DFT results

S substituting for N in KCN [Pmmn] (1 in 8) was studied in r²SCAN, where its net spin moment of the cell equals 1 μB and its largest spin moment on one atom equals 0.357 μB.

Within sX-LDA, sulfur on the oxygen site (next to 1 Mn) in orthorhombic MnRuSr$_4$O$_8$ [#65] (sublattice concentration 1/16) (remark: not the ground state) is found to have a net spin moment of the cell of 14 μB and a largest spin moment on one atom of 3.998 μB.

Fluorine on the oxygen site (next to 1 Ge and 2 Ti) in orthorhombic TiGeO$_4$ [#47] (sublattice concentration 1/24) was studied in GGA-PBEsol (remark: doubtful: the moment doesn't fit the electron count, so bands are partly filled on this k-mesh), where its net spin moment of the cell equals 0.827 μB and its largest spin moment on one atom equals 0.239 μB.

Within r2SCAN+rVV10, a neutral sulfur-site vacancy in trigonal ordered Hf$_{0.5}$Zr$_{0.5}$S$_{0.25}$Se$_{1.75}$ [#156] (48 atoms/cell) (remark: doubtful: the moment doesn't fit the electron count, so bands are partly filled on this k-mesh) is found to have a net spin moment of the cell of 1.778 μB and a largest spin moment on one atom of 0.238 μB.